DFT results

Q: What does HSE06 give for CsK₃Mg₂Pb₂ (Pm)?
A: The formation enthalpy is -0.16 eV atom⁻¹.

Q: What does LDA give for Sr3PtIn3Sn2 (P-62m) (remark: doubtful: it includes the strain energy of another functional's geometry)?
A: The formation enthalpy is -0.65 eV atom⁻¹.

Q: What does PET-MAD-S 1.6 (machine-learned potential) give for Sb₂SnZn₂ (I4cm)?
A: The formation enthalpy is 0.02 eV atom⁻¹.

Q: What does GGA-PBEsol give for Nb6Zn2Mg3In (I4mm)?
A: The formation enthalpy is 0.08 eV atom⁻¹.